| Compound | Symmetry | Case | Functional | Remark | Result |
|---|---|---|---|---|---|
| 4H-SiC | - | complex of a Si vacancy and B at the C position, on the hexagonal site of C and the quasi-cubic site of Si, net spin 1 μB at charge -2 and 0 μB at charge -3 | HISS + one-dimensional multiphonon theory with HSE06 coupling | the same atoms are lower as another defect; such values missed their lab check badly, and real capture can be far faster | direct MPE electron capture cross section at room temperature (initial charge -2) 4.2e-20 cm² |
| tetragonal SrTiO3 | - | Ir at the Ti position, net spin 1 μB at charge 0 and 0 μB at charge -1 | r2SCAN + one-dimensional multiphonon theory with HSE06 coupling | the carrier changes its orbital on the way; depends on the cell's size; may include a distortion of the host itself; from an extrapolated curve; other routes probably dominate; such values missed their lab check badly, and real capture can be far faster | direct MPE hole capture cross section at room temperature (initial charge -1) 6.1e-17 cm² |
| GaN | - | complex of the N self-interstitial and a H interstitial, net spin 1 μB at charge +1 and 0 μB at charge 0 | HISS + one-dimensional multiphonon theory with HSE06 coupling | other routes probably dominate; depends on where the coupling is taken; such values missed their lab check badly, and real capture can be far faster | direct MPE electron capture cross section at room temperature (initial charge +1) 3.7e-19 cm² |
| rutile SnO2 | P42/mnm | Tc on Sn's site, net spin 2 μB at charge +1 and 3 μB at charge 0 | HSE06 + one-dimensional multiphonon theory | depends on where the coupling is taken; such values missed their lab check badly, and real capture can be far faster | direct MPE hole capture cross section at room temperature (initial charge 0) 8.8e-20 cm²; direct MPE hole capture cross section at 150 K (initial charge 0) 8.3e-20 cm²; direct MPE hole capture cross section at 450 K (initial charge 0) 1.2e-19 cm²; hole trapping coefficient at room temperature via direct multiphonon emission, trap charge state 0 prior to capture 8.7e-13 cm³/s; apparent activation energy Eσ for hole capture at charge 0, from the cross-section near 300 K 0.01 eV |